DFT results

Formula; Space group; System; Theory; Remark; Result
the reaction CNH2* → NH2* + C* on Sc/Si-terminated ScSi(010) (axes c < a < b); -; -; harmonic transition-state theory on optB88-vdW//rev-vdW-DF2; the same calculation in rev-vdW-DF2 missed its lab check on barriers; "log10 k_fwd (s⁻¹) at 200 °C 6.1; log10 k_fwd (s⁻¹) at 300 °C 7.5; log10 k_fwd (s⁻¹) at 400 °C 8.4; lg(k_rev/s⁻¹) at 300 °C, site-normalised, unit coverages -1.6"
second transition state in the aqueous cleavage of the Si-O bond of Si-OH at a bridgehead of the cage Si(OSiH2O)3SiH (a cluster model of SiO2) by water; -; "3 further explicit waters, in pure water, associative path; at this point: 2 H transfers"; ωB97M-V/SMD//B3LYP-D4; -; "Wiberg bond order (WBO) of the silicon–oxygen bond to the leaving group 0.68; IAO atomic charge at the Si centre 1.85 e; net atomic charge of the leaving O from IAO population analysis -0.87 e"
bare C54-TiSi2(001); -; recoil ejection of Si from the surface, kick 25° from the outward normal at a random open azimuth to the Si atom, which has 4 Si-Ti and 3 Si-Si bonds to the surface and is outermost, 1.57 nm² cell at 0 K, one trajectory after a recoil of 8.072 eV; r2SCAN molecular dynamics; -; "Si rise (t = 8.53 fs) 0.57 Å; Si rise (t = 16.09 fs) 1.06 Å; Si rise (t = 23.94 fs) 1.54 Å; Si rise (t = 32.19 fs) 2.02 Å; Si rise (t = 42.73 fs) 2.55 Å; Si rise (t = 54.36 fs) 3.05 Å"
gas-phase oxygen transfer Ru(CH3)Cp(CO) + N2O → RuO(CH3)Cp(CO) + N2; -; -; PBE0-D3(BJ)//ωB97X-D3(BJ); "the same calculation in ωB97M-V missed its lab check on activation energies; one step's saddle wasn't found in DFT; a far lower saddle may exist"; enthalpy of the transition state at 298 K relative to the separated reactants for step 1 of 2 on the triplet pathway 124.6 kJ mol⁻¹
non-crystalline Ta₂O₅ carrying 4.7 OH per nm² of surface; -; "surface O atom (bonded to Ta; accepting an H bond from N; 0.4 Å below the adsorbate-free surface's top heavy atom) beside the adsorbed product of the step O-Zr(NMe2)3* + H2O → O-Zr(NMe2)2(OH)* + HNMe2 (earlier: Zr(NMe2)4 binds at O-H and loses NMe2 as HNMe2), 0.79 nm⁻² coverage"; r2SCAN on r2SCAN+rVV10 geometries; "one small patch, and a learned potential made the glass; the surface is metastable, as it has a lower form; one NMe2 had taken a further hydrogen beforehand, which the equation doesn't show; the product may have lower forms"; "Bader charge on O in the ground state -1.02 e; O Bader charge (core-hole state, incl. hole charge) -0.61 e"
TiSi (titanium monosilicide); Pnma; Os diffusing by the vacancy mechanism, Ti-site substitution plus Ti vacancy, b < c < a cell convention; r2SCAN meta-GGA; "not checked against measurements; activation energies built on it missed their lab check"; "energy barrier for migration parallel to [010] 3.33 eV; upper bound on the 3D migration barrier 3.80 eV; highest transition-state energy among the impurity hops, referenced to the ground-state impurity–vacancy complex 2.91 eV"
interstitial S in the subsurface of Ni/Si-terminated NiSi(010); -; cell axes with b < a < c, 1.7 S/nm², most stable site 2.15–4.3 Å below the surface; rev-vdW-DF2; metastable, as a structure with a displaced host atom lies over 1 eV lower; "frozen-host frequency of the lowest-lying of the three vibrational modes of the sulfur atom 301 1/cm; wavenumber ν̃ of the second highest of three localised sulfur vibrations in a static lattice 327 1/cm; highest of the three vibrational frequencies of S (host atoms fixed) 371 1/cm"
transition state of the gas-phase protolysis TiCp(OH)2Cl + H2O → TiCp(OH)3 + HCl; -; on the singlet surface; ωB97X-D3(BJ); -; "magnitude of ν_imag 107 1/cm; net charge of the first reactant fragment from Hirshfeld population analysis -0.11 e"